DFT results

DFT (r2SCAN) run on SiC (F-43m), Be_Si substitutional defect in the Si core of a pure-edge Lomer dislocation, Burgers vector 1/2⟨110⟩, line along ⟨110⟩, glide plane (001), core structure: 5/7 ring, one defect per 12.3 Å of line (remark: the crystal between the cell's cores is strongly sheared) finished: shortest interatomic distance from Be in the bulk crystal (charge state -1) = 1.83 Å, Löwdin atomic charge on Be in the bulk (q = -1) = 1.49 e, local magnetic moment of Be in the bulk host, charge state -1 (Hirshfeld partitioning) = 0.05 μ_B